First-principles data

We ran r2SCAN on HSE06 geometries on B on N's site next to a vacancy of N in h-BN (space group P63/mmc) (at the measured lattice, charge 0, spin 1/2, about Cs symmetry, nucleus: B with 1 N at 1.49 Å and 1 B at 1.63 Å, 1.63 Å from the atom with the most spin) (remark: in a test radical the isotropic part was over 25% off the all-electron value) and found that its ¹¹B isotropic HFCC is 28.4 MHz and its A_dip(¹¹B) (A∥ = A_iso + 2A_dip) is 12.5 MHz.